Calculated properties

formula  space group  theory  conduction-band effective mass [mₑ]
K4O5Tc  I4  r2SCAN  9.80
F7In2K  Immm  r2SCAN  0.51
ClInTe  P21/c  r2SCAN+rVV10  1.40
At2Co  I-42d  r2SCAN+rVV10  4.90
CoCsScSe3  Cmcm  r2SCAN+rVV10  2.20
Au3NaSe4Ti  P-43m  r2SCAN+rVV10  0.20
AsBaInO  Pmc21  r2SCAN+rVV10  0.25
Zn3Mn3(AsO4)4  P21/c  r2SCAN+U  0.39
AcI2Br  Cmcm  r2SCAN+rVV10  0.96
YBiO3  R3c  r2SCAN  0.84
CaSeO4·2H2O  C2/c  r2SCAN+rVV10  0.64
GeI4KRb  I4mm  r2SCAN+rVV10  0.18
BaSrGa4O8  Imm2  r2SCAN  0.38
Ba2F6Zn  I4/mmm  r2SCAN  0.61
LaMgReO6  P312  r2SCAN  1.40
Ag6S8TaV  P-4m2  r2SCAN+rVV10  4.90
Au6Rb4S5  P-62c  r2SCAN+rVV10  0.33
GaGe4S40V20  I-4  r2SCAN  2.20
ordered Hg0.5Cd0.25Zn0.25S  I-42m  r2SCAN  0.11
CsLiCdO2  C2/m  r2SCAN  0.37
As2OSr4  I4/mmm  r2SCAN+rVV10  0.31
Cs2S4SmY  P2/m  r2SCAN+rVV10  0.51
GaAlSe2  I4/mcm  r2SCAN  0.33
Cl8Cu2RbZr  P-1  r2SCAN+rVV10  14.00